DFT results

r²SCAN+rVV10 run on YCeO2I2 (space group P4mm) finished: cerium 5d occupation number per atom = 1.3, centroid of the occupied Ce 5d PDOS (E_VBM = 0) = -5.14 eV, cerium 4f occupation number per atom = 1.2, centroid of the occupied Ce 4f PDOS (E_VBM = 0) = -0.51 eV, yttrium 4d occupation number per atom = 1.2, centroid of the occupied Y 4d PDOS (E_VBM = 0) = -5.11 eV